First-principles data

- Lu4N3 in I4/mmm: r²SCAN phonon-limited basal-plane resistivity at 300 K 29.13 μΩ·cm, phonon-limited resistivity along the c axis at 300 K 32.93 μΩ·cm, electron-phonon coupling strength λ 0.306, electron mean free path at 300 K 7.658 nm
- CdAgPt2In2 in P-4m2: vdW-DF-cx mean atomic volume 21.3 Å3/atom
- ordered Zr0.5Ti0.5Te2 in P2/m: rVV10 mean atomic volume 29.7 Å3/atom
- ZnCd3STe3 in R3m: PET-OMat-S (machine-learned potential) mean atomic volume 31.9 Å3/atom
- BaAlBSnO6 in R3: GGA-PBEsol mean high-frequency relative permittivity 3.392, polarization-averaged long-wavelength refractive index 1.842, signed birefringence (n_ε − n_ω) -0.122
- SnCd2Hg2Se5 in I-4m2: GGA-PBEsol lowest optical-branch frequency at the BZ center (negative for an imaginary mode) -26.14 cm-1
- Sr2SnO2SeS in Cm: GGA-PBEsol formation energy -1.95 eV per atom
- InBr in Cmcm: rev-vdW-DF2 highest Γ-point phonon frequency of the simulation cell 92.54 cm-1
- SnGe5 in Imm2: LDA mean atomic volume 23.6 Å3/atom
- In4Al3As2Bi5 in R3m: r²SCAN calculated density 6.266 g cm⁻³, mean nearest-neighbour distance 2.718 Å, unit-cell edge length a 4.520 Å, length of lattice vector c 77.96 Å, average distance from the Bi site to its 4 nearest neighbors 2.822 Å
- ordered Sr0.8Ba0.2O in I4/mmm: r²SCAN total (electronic + ionic) dielectric constant 26.5
- Heusler Co2FeIn in Fm-3m: v2-sregTM net magnetic moment μ 1.28 μB per atom